Calculated properties

[r²SCAN with semicore states] amorphous phase of In-Ga-Zn-O with 2:1:3 cation stoichiometry, In atom (bonded to 6 O at 2.10 to 2.30 Å), defect-free quenched configuration #1 (remark: such values missed their lab check, which had only other elements; a learned potential made the glass): ¹¹⁵In quadrupole coupling C_Q (eQV_zz/h) = -229 MHz
[r²SCAN + Boltzmann transport] GaV2C in P63/mmc, no. 194 (remark: this method missed its lab check): ρa(295 K), phonon-limited = 17.5 micro-ohm cm, c-axis phonon-limited resistivity at 295 K = 42.1 micro-ohm cm, direction-averaged phonon-limited resistivity at 295 K = 21.7 micro-ohm cm
[DFT (r2SCAN)] Sc-substituted polar orthorhombic ZrO2 with Sc on 6.25% of cation sites and 1.56% of the O sites vacant to compensate it, uniform switching through the tetragonal structure, (001) film, ε_biax = -2%, one quasirandom Zr30Sc2O63 cell (remark: the same calculation in r2SCAN+rVV10 missed its lab check; real films switch at far lower fields): intrinsic Ec from the steepest slope of the path (forward) = 8.4 MV/cm, intrinsic coercive field for backward switching, from the steepest slope of the energy path = 8.0 MV/cm
[PBE0-D3(BJ)//ωB97X-D3(BJ)] an intermediate of the gas-phase ligand exchange Hf(CH3O)4 + Al(CH3)3 → Hf(CH3O)3(CH3) + Al(CH3O)(CH3)2, singlet, with both the old and the new bonds (remark: not checked against measurements): H − H(separated reactants) at 298 K = -116.3 kJ mol⁻¹
[harmonic transition-state theory on RPBE//rev-vdW-DF2] reaction HCOOH* → HCO* + OH* on Ru(0001) precovered with 1.9 (EtCp) per nm², 1.59 nm² surface supercell: log₁₀ of the forward rate constant kf (s⁻¹) at 200 °C = 6.7, log₁₀ of the forward rate constant kf (s⁻¹) at 300 °C = 7.7, log₁₀ of the forward rate constant kf (s⁻¹) at 400 °C = 8.4
[rev-vdW-DF2] alpha-cristobalite SiO2 (101) surface carrying 4.9 × 10¹⁴ single silanols/cm², band of the O-H stretch of OH bonded to Si (3 modes per cell) at the reacting site before the step O-H* + SiMe3Cl → O-SiMe2Cl* + CH4, 1.6 nm² supercell: average length of the bonds undergoing the stretching vibration = 0.976 Å
[r²SCAN on r²SCAN+rVV10 geometries] Al2SiO5 in non-crystalline form, one Ar atom (remark: not checked against measurements; a learned potential made the glass): median permeation activation energy EP (5 cells, maximum along the most favorable pathway through the glass, measured from the free gas) = 3.18 eV
[DFT (r2SCAN)] β-Si3N4 in P63/m, vacancy of N, charge -1, on the N site with 3 Si at 1.73 to 1.74 Å (remark: such values missed their lab check): defect-induced change in the 1s binding energy of one nitrogen atom 2.6 Å from the center of the defect (initial-state model, relative to the perfect crystal) = -0.48 eV, N 1s BE(defective) − BE(pristine), initial state only, 2-atom mean for the lower-valued of 2 kinds of site at 2.7 Å from the defect centre = -0.80 eV, initial-state N 1s core-level binding energy shift relative to the pristine crystal, averaged over 2 atoms at 2.7 Å from the defect center (higher value of 2 inequivalent site types at that distance) = -0.40 eV, N 1s binding-energy shift from the defect-free crystal in the initial-state approximation (average of 2 atoms 2.8 Å from the defect center) = -0.41 eV, N 1s binding-energy shift from the defect-free crystal in the initial-state approximation (average of 2 atoms 3.1 Å from the defect center) = -1.02 eV, N 1s binding-energy shift from the defect-free crystal in the initial-state approximation (average of 2 atoms 3.2 Å from the defect center) = -0.45 eV
[hybrid DFT (HSE06)] wurtzite AlN with Sr on 8.33% of the cation sites and Zr on 8.33% of the cation sites, stress-free, one quasi-random Al40Sr4Zr4N48 cell: static k value perpendicular to the c-axis at fixed strain = 9.27, clamped static relative permittivity along the c axis = 11.73
[r²SCAN with semicore states] amorphous phase of In-Ga-Zn-O with 1:3:2 cation stoichiometry, Ga atom (bonded to 4 O at 1.82 to 1.89 Å) (the 3rd highest in coupling of 3 such), defect-free quenched configuration #1 (remark: such values missed their lab check; a learned potential made the glass): quadrupole interaction constant C_Q of the ⁷¹Ga nucleus = 17.7 MHz
[optB88-vdW//rev-vdW-DF2] CoI on Al/Co-terminated CoAl(110) (remark: the same calculation in rev-vdW-DF2 missed its lab check; the program warned about an electronic state): E_form (ref. Co(s), HI(g), H2(g)) = -0.99 eV
[hybrid DFT (HSE06)] zincblende GaP in F-43m, no. 216, Ge dopant on a P site (remark: not checked against measurements): lowest stable net charge = -1 e
[r²SCAN+rVV10] 2×2 adatom structure of clean Si(111), reaction Ge2H6(g) → GeH3* + GeH3* (dissociative adsorption; GeH3 goes to the Si rest atom and GeH3 to the Si adatom) at an adatom and the nearest rest atom (bare Si and bare Si), surface cell area 1.54 nm² (remark: this method missed its lab check on barriers): activation energy from the adsorbed state = 0.50 eV, ETS relative to separated reactants = 0.12 eV, energy barrier of the reverse step = 2.31 eV, effective energy barrier (largest climb from any state to any later state on the path) = 0.50 eV
[r²SCAN+rVV10] one Si atom on free-standing graphene with a divacancy, landing-site geometry: largest harmonic wavenumber from the guest-only partial Hessian (sheet frozen) = 384 cm⁻¹, 2nd highest harmonic vibrational frequency of the guest (sheet fixed) = 189 cm⁻¹, 3rd highest harmonic vibrational frequency of the guest (sheet fixed) = 186 cm⁻¹
[a mean-field microkinetic model on rev-vdW-DF2 (worse than guessing on published processes)] thermal ALD cycle TaBr5 → Al(N(CH3)2)3 → H2 for Al3Ta on the Al-terminated (110) face of Al3Ta, doses: 10 Pa for 2 s then 100 Pa for 10 s then 100 Pa for 10 s, with 5 s purges (remark: this model missed its lab check; saturation is unsure, as dense layers rebuild the surface; no growth of Al3Ta, with solid TaC favoured; that may be false, as this functional puts deposition too far uphill; not yet steady): net Al loading per cycle at T = 100 °C = -0.027 atoms/nm², net Ta loading per cycle at T = 100 °C = 0.015 atoms/nm²
[DFT-PBEsol] Ni substituting for Si at the Σ5 (210)[001] symmetric tilt grain boundary in fluorite NiSi2, one antisite atom per 1.30 nm² (remark: not checked against measurements): E_seg at the most stable segregation site, relative to a substitutional site in bulk NiSi2 (negative if bound) = -0.25 eV